GGA-PBEsol gives BaCF in C2/m (+1.2% biaxial strain in the (001) plane) a frequency of the lowest Γ-point optical mode (negative values denote imaginary frequencies) of 53.78 1/cm, an ε_∞ (isotropic average) of 2.986 and an orientationally averaged refractive index in the long-wavelength limit of 1.728.